Simulation summary

According to HSE06, MgCu2GeSe4 (#121) has a calculated smallest direct gap of 1.277 eV.